Calculated properties

At the CCSD(T)//PBE0-D3(BJ) level, the gas-phase reaction ReCp(CO)2(thf) → ReCp(CO)(thf) + CO (thf: tetrahydrofuran) (remark: not checked against measurements) shows a bond dissociation enthalpy (BDE) at 298 K of 236.8 kJ mol⁻¹. According to r²SCAN-D4//PBE0-D3(BJ), the gas-phase reaction Hf(OMe)4(NHMe2) → Hf(OMe)4 + HNMe2 (remark: not checked against measurements) has a bond dissociation enthalpy (BDE) at 298 K of 74.2 kJ mol⁻¹.